[r2SCAN] Bi2O2S (space group I4/mmm) (remark: has imaginary modes): phonon ω_min (imaginary modes negative) = -36 cm⁻¹, phonon cutoff frequency = 533 cm⁻¹, highest zone-center longitudinal optical phonon frequency = 532 cm⁻¹